DFT results

At the r2SCAN meta-GGA level, Mg2MoGa3 (space group Cmcm) shows a unscreened plasma energy of free electrons of 3.74 eV, a least unscreened plasma energy over polarisations of 3.42 eV, a lowest plasmon of 15.10 eV, a sunlight absorbed by an opaque piece of 52 %, a daylight through a 10 nm film of 24 % and a width of hyperbolic range of 0.00 eV.